DFT results

Within PBEsol, CuNbO3 (space group P21/c) (remark: doubtful) is found to have a mean electronic relative permittivity of 9.867 and a long-wavelength refractive index (mean over directions) of 3.141. Within HSE06, Sr6TeS4Se (space group C2/m, monoclinic) (at 1 GPa) is found to have a lattice constant a of 7.543 Å, a lattice constant b of 13.05 Å, a lattice constant c of 7.539 Å, a density of 4.092 g/cm³, a mean distance to the nearest neighbour of 2.994 Å and a shortest distance from S to its first shell of neighbours of 2.957 Å. Ir3Co (space group Pm-3m, cubic) (+2.4% biaxial strain in the (001) plane, other dimensions held) was studied in vdW-DF-C09, where its density of states within about 0.2 eV of the Fermi level equals 1.523 states/eV per atom, its mean Fermi velocity equals 3.825 10⁵ m/s, its energy relative to the unstrained cell equals 36.50 meV/atom and its mean in-plane stress, positive in tension equals 16.42 GPa. Within PET-OMat-S (machine-learned potential), RhCo5 (space group P-62m) (remark: without LO-TO splitting) is found to have a top optical phonon of 255 cm⁻¹. Within r2SCAN, NiPt2Fe3 (space group C2/m, monoclinic) (at 9 GPa) is found to have a density of states within about 0.2 eV of the Fermi level of 0.525 states/eV per atom, a spin polarisation near the Fermi level of -52.42 % and a largest spin moment on one atom of 3.012 μB. CoAsO4 (space group P2/m, monoclinic) was studied in LDA (VWN), where its computed smallest direct gap equals 1.024 eV. Ni3AuSn2 (space group P63/mmc) (+0.75% biaxial strain in the (0001) plane) was studied in MVS, where its density of states within about 0.4 eV of the Fermi level equals 0.514 states/eV per atom. Pd2Co3V (space group C2/m, monoclinic) was studied in PBEsol (remark: doubtful), where its net moment equals 0.49 μB per atom. In2KCsF6 (space group R3, rhombohedral) was studied in CHGNet 0.3.0+D3(BJ) (machine-learned potential), where its volume equals 19.8 Å³ per atom. Within HSE06, Hf3AuN (space group Pm-3m) (+1% biaxial strain in the (110) plane) is found to have a density of states within about 0.2 eV of the Fermi level of 0.359 states/eV per atom. Within TM, HfTa2Sr3O9 (space group P-3m1, trigonal) is found to have an energy of formation of -3.12 eV per atom. Within PBEsol, Ru2CoSb (space group Fm-3m, cubic) is found to have a density of states within about 0.2 eV of the Fermi level of 1.057 states/eV per atom, a mean Fermi velocity of 2.114 10⁵ m/s, a spin polarisation near the Fermi level of -39.41 %, a largest spin moment on one atom of 1.780 μB, a magnetocrystalline anisotropy (positive for an easy axis) of 0.000 meV/atom and a magnetocrystalline anisotropy per volume (positive for an easy axis) of 0.000 MJ/m³. Within r²SCANh, Cd5OS4 (space group I-4m2) is found to have a computed band gap of 1.72 eV. S7O6F30 (space group R-3, rhombohedral) was studied in MVS, where its mean electron mass equals 2.62 electron masses. Cu5AgNi2 (space group C2/m, monoclinic) (+1% uniaxial strain along [001]) was studied in r2SCAN, where its lattice constant a equals 16.77 Å, its lattice constant b equals 2.570 Å, its lattice constant c equals 4.460 Å, its density equals 9.416 g/cm³, its mean distance to the nearest neighbour equals 2.499 Å and its shortest distance from Cu to its first shell of neighbours equals 2.465 Å. Within r2SCAN, Co3FeTi12 (space group C2/m, monoclinic) (-2% biaxial strain in the (001) plane) is found to have a lattice constant a of 9.969 Å, a lattice constant b of 8.658 Å, a lattice constant c of 5.454 Å, a density of 5.776 g/cm³, a mean distance to the nearest neighbour of 2.501 Å and a shortest distance from Fe to its first shell of neighbours of 2.464 Å.